DFT results

Crystal & System & Theory & Remark & Result \\
\hline
aqueous [TaF2(OH)4]⁻ & octahedral, singlet & ωB97M-V/SMD//B3LYP-D4 with 12 explicit outer waters & - & sum of IAO charges on the outer-shell water molecules -0.20 e \\
wurtzite Al$_{0.67}$Sc$_{0.33}$N doped with Mg on 12.5% of cation sites and charge-compensated by vacancies on 4.17% of the N sites & stress-free, one quasi-random Al26Sc16Mg6N46 cell, single domain & DFT (LDA) & the same calculation in r2SCAN+rVV10 missed its lab check & d33 piezoelectric coefficient 72.4 pm/V; d31 piezoelectric coefficient -24.1 pm/V; d15 piezoelectric coefficient -2.4 pm/V; piezoelectric strain coefficient d33,f of a laterally clamped film, along c 25.79 pm/V \\